{"formula": "α-cristobalite SiO2(101) with 4.9 single silanols per nm²", "case": "band of the bend of CH bonded to two C and Ru (mixed with the C-C stretch of CH bonded to two C and Ru; the 3rd highest in wavenumber of 5 such; 2 modes per cell) at the reacting site before the step O-Ru(C5H5)* + HCOOH → O-Ru(O2CH)* + CpH (earlier: RuCp2 binds at O-H and loses Cp as CpH), 1.6 nm² cell", "xc": "r2SCAN+rVV10", "remark": "such values missed their lab check in r2SCAN+rVV10", "lowest harmonic frequency in the band [cm⁻¹]": 1053, "harmonic frequency ω of the band's highest-frequency mode [cm⁻¹]": 1057}